{"formula": "Sr8O7", "sg": "Fm-3m", "xc": "DFT (r2SCAN)", "ρ [g/cc]": 4.76, "decomposition energy (negative if stable) [meV atom⁻¹]": 63, "cohesive energy [eV per atom]": 5.00}
{"formula": "Th2YGeSi4", "sg": "Fdd2", "xc": "hybrid DFT (HSE06)", "ρ [g/cc]": 7.09, "decomposition energy (negative if stable) [meV atom⁻¹]": 5}
{"formula": "VCo2N3", "sg": "Imm2", "xc": "DFT (r2SCAN)", "ρ [g/cc]": 5.52, "decomposition energy (negative if stable) [meV atom⁻¹]": 75, "cohesive energy [eV per atom]": 5.13, "density of states at the Fermi level [per eV per atom]": 0.11}
{"formula": "RhScGe", "sg": "P-62m", "xc": "DFT (r2SCAN)", "ρ [g/cc]": 7.41, "decomposition energy (negative if stable) [meV atom⁻¹]": 91, "cohesive energy [eV per atom]": 5.41, "density of states at the Fermi level [per eV per atom]": 0.47}